At the DFT (PBEsol) level, N substituting for O (site 3 of 8) in Ti3SeO8 (space group P1) (1 in 24) shows a total spin moment ms of the cell of 1 Bohr magnetons and a maximum local spin moment of 0.557 Bohr magnetons. At the HLE17 level, a neutral aluminum-on-arsenic antisite (Al_As) (site 6 of 7) in ordered Ga0.375Al0.625As0.875Sb0.125 (space group No. 8) (32 atoms/cell) (remark: doubtful: the moment doesn't fit the electron count, so bands are partly filled on this k-mesh) shows a total spin moment ms of the cell of 1.333 Bohr magnetons and a maximum local spin moment of 0.128 Bohr magnetons. According to BEEF-vdW, carbon incorporated on the oxygen sublattice (C_O) (3-fold site) in M-yttrium tantalate (space group No. 15) (x_C = 3.12%) has a total spin moment ms of the cell of 2 Bohr magnetons and a maximum local spin moment of 0.685 Bohr magnetons. At the DFT (PBEsol) level, carbon incorporated on the nitrogen sublattice (C_N) (site 5 of 7) in Al5B2N7 (space group No. 160) (x_C = 3.57%) (remark: doubtful) shows a total spin moment ms of the cell of 0.120 Bohr magnetons and a maximum local spin moment of 0.031 Bohr magnetons. According to DFT (PBEsol), a neutral cobalt-on-yttrium antisite (Co_Y) in YMnCo4 (space group No. 216) (24 atoms/cell) (remark: doubtful) has a total spin moment ms of the cell of 39.53 Bohr magnetons. At the DFT (PBEsol) level, a neutral K vacancy in Fr3K2AgSb2 (space group R-3m) (32-atom cell) (remark: doubtful) shows a total spin moment ms of the cell of 0.235 Bohr magnetons and a maximum local spin moment of 0.016 Bohr magnetons. At the r2SCAN meta-GGA level, titanium incorporated on the indium sublattice (Ti_In) (site 1 of 3) in ScIn3S6 (space group No. 146) (1 out of 12) shows a total spin moment ms of the cell of 1 Bohr magnetons and a maximum local spin moment of 0.708 Bohr magnetons. According to r²SCAN+D3(BJ), carbon incorporated on the nitrogen sublattice (C_N) in Zn4P6N12Se (space group No. 217) (1 out of 24) has a total spin moment ms of the cell of 1 Bohr magnetons and a maximum local spin moment of 0.440 Bohr magnetons. At the DFT-LDA level, bismuth incorporated on the tellurium sublattice (Bi_Te) in Ga2Se2Te (space group No. 109) (1 out of 6) shows a total spin moment ms of the cell of 1.001 Bohr magnetons and a maximum local spin moment of 0.478 Bohr magnetons. At the rVV10 level, chromium incorporated on the selenium sublattice (Cr_Se) (site 2 of 2) in gamma-indium monoselenide (space group No. 160) (1 out of 14) shows a total spin moment ms of the cell of 4 Bohr magnetons and a maximum local spin moment of 3.869 Bohr magnetons. At the vdW-DF-cx level, zinc incorporated on the cobalt sublattice (Zn_Co) in AgCoF4 (space group No. 10) (1 out of 4) shows a total spin moment ms of the cell of 3.044 Bohr magnetons and a maximum local spin moment of 2.940 Bohr magnetons. According to vdW-DF-C09, Cu substituting for Ga in zinc-blende GaP (space group F-43m) (1 in 27) (remark: doubtful: the moment doesn't fit the electron count, so bands are partly filled on this k-mesh) has a total spin moment ms of the cell of 0.740 Bohr magnetons and a maximum local spin moment of 0.123 Bohr magnetons. At the HISS level, a neutral O vacancy (site 2 of 2) in La2NiGaO6 (space group C2/m) (40-atom cell) (remark: doubtful) shows a total spin moment ms of the cell of 4 Bohr magnetons. According to r²SCAN+D3(BJ)-ATM, tungsten incorporated on the vanadium sublattice (W_V) in calcium orthovanadate (space group No. 12) (1 out of 8) has a total spin moment ms of the cell of 1 Bohr magnetons and a maximum local spin moment of 0.718 Bohr magnetons. According to r2SCAN meta-GGA, a neutral interstitial oxygen atom (O_i) in TlGeVCl6 (space group No. 149) (27 atoms/cell) has a total spin moment ms of the cell of 4 Bohr magnetons and a maximum local spin moment of 1.641 Bohr magnetons. According to TASK, Bi substituting for Se (next to 3 Mo) in WMo3S4Se4 (space group Pmm2) (1 in 8) has a total spin moment ms of the cell of 1.005 Bohr magnetons and a maximum local spin moment of 0.184 Bohr magnetons.